DFT results

Formula; Symmetry; Case; Theory; Remark; Result
monoclinic ZrO2; P21/c; Al on Zr's site next to Si on Zr's site, charge 0, spin 1/2, about C1 symmetry, nucleus: Zr with 7 O at 2.07 to 2.22 Å, 2.22 Å from the atom with the most spin; HSE06; a lower, rearranged state exists; "quadrupole coupling eQVzz/h of ⁹¹Zr -46.3 MHz; field-gradient asymmetry η 0.33; net spin on the atom (in its Voronoi cell) -0.013 electrons; net s spin on the atom (in its PAW sphere) -0.002 electrons; net p spin on the atom (in its PAW sphere) -0.001 electrons; net d spin on the atom (in its PAW sphere) -0.008 electrons"
ordered Hf0.5Zr0.5O2; Pc, No. 7; complex formed by an aluminum atom occupying a zirconium lattice site and a tantalum atom occupying a hafnium lattice site, polar orthorhombic phase, Hf and Zr in alternate (001) planes, charge -1, spin 1/2, about C1 symmetry, nucleus: Zr with 7 O at 2.05 to 2.31 Å, 3.43 Å from the atom with the most spin; HSE06; not checked against measurements; "quadrupole coupling eQVzz/h of ⁹¹Zr 19.7 MHz; field-gradient asymmetry η 0.64"